HSE06+SOC predicts that electrons in InSbSe3 (Cmc21) has a Seebeck coefficient at 300 K (doping 1e+18 per cm³) of -333 μV/K, a Seebeck coefficient at 300 K (doping 1e+19 per cm³) of -161 μV/K and a Seebeck coefficient at 300 K (doping 1e+20 per cm³) of -62 μV/K.

HSE06+SOC predicts that conduction electrons in monoclinic K2CdP2O7 (C2/c, monoclinic) has a Seebeck coefficient at 300 K (doping 1e+18 per cm³) of -407 μV/K, a Seebeck coefficient at 300 K (doping 1e+19 per cm³) of -216 μV/K and a Seebeck coefficient at 300 K (doping 1e+20 per cm³) of -70 μV/K.

HSE06+SOC predicts that electrons in LiMg2Tl (Fm-3m) has a Seebeck coefficient at 300 K (doping 1e+18 per cm³) of -7 μV/K, a Seebeck coefficient at 300 K (doping 1e+19 per cm³) of -7 μV/K, a Seebeck coefficient at 300 K (doping 1e+20 per cm³) of -7 μV/K and a Seebeck coefficient at 300 K (doping 1e+21 per cm³) of -9 μV/K.

HSE06+SOC gives electrons in Li2SnF6 (P42/mnm) a Seebeck coefficient at 300 K (doping 1e+18 per cm³) of -461 μV/K, a Seebeck coefficient at 300 K (doping 1e+19 per cm³) of -266 μV/K, a Seebeck coefficient at 300 K (doping 1e+20 per cm³) of -100 μV/K and a Seebeck coefficient at 300 K (doping 1e+21 per cm³) of -23 μV/K.